| compound | space group | functional | B<sub>0</sub> [GPa] |
|---|---|---|---|
| CoNi<sub>5</sub>Y<sub>2</sub> | R3m, No. 160 | DFT-r2SCAN | 137 |
| S<sub>3</sub>TeZn<sub>4</sub> | P-43m, No. 215 | r2SCAN+rVV10 | 71 |
| Al<sub>2</sub>SiTi | I-4m2, No. 119 | DFT-r2SCAN | 127 |
| AsSeZr | P4/nmm, No. 129 | DFT-r2SCAN | 108 |